DFT results

crystal, space group, case, functional, result
CaSnN₂, I4₁/amd, treated as non-magnetic, DFT (r2SCAN), atomic volume 13.3 Å³ per atom
LiPbLuO₄, Imma, -, DFT (r2SCAN), atomic volume 14.2 Å³ per atom
Cs₁₂Cr₅O₁₆F₇, R3, -, hybrid DFT (HSE06), magnetic moment 0.07 μ_B/atom
K3MoSbF5, P-1, -, r2SCAN+U, maximum atomic magnetic moment μ_max 1.68 Bohr magnetons; Js 0.00 T; energy of the lowest non-ferromagnetic order relative to the ferromagnetic state -48 meV per magnetic atom